Computed values

| formula | system | method | remark | preferred charge state for a Fermi level at the valence band top of amorphous La$_2$O$_3$ [e] | q at E$_F$ = E$_{CBM}$ of amorphous La$_2$O$_3$ [e] |
|---|---|---|---|---|---|
| a-La$_2$O$_3$/a-HfO$_2$ interface with a nearby oxygen vacancy | z = 1.5 Å into a-La$_2$O$_3$ (z = 0 at interface 2), bonding neighbors: 1 Hf, 2 La | HISS | one site in one model; shallow levels aren't counted; a lower structure may be missing | 2 | 0.00 |